Simulation summary

CCSD(T)//ωB97X-D3(BJ) predicts that electron ionization of gaseous TiF2(OH) with neutral loss of TiF2 to leave OH⁺ and 2 free electrons (remark: not checked against measurements) has a thermodynamic threshold (T = 0 K) of 18.28 eV.
ωB97M-V//ωB97X-D3(BJ) predicts that the gas-phase ion-pair formation e⁻ + Ni(CO)3(CNMe) → Ni(CO)3⁺ + CNMe⁻ (as loosely held pieces) + e⁻ (CNMe: methyl isocyanide) (remark: not checked against measurements; far from the other functionals; the double hybrid and the other functionals disagree) has a thermodynamic threshold (T = 0 K) of 8.90 eV.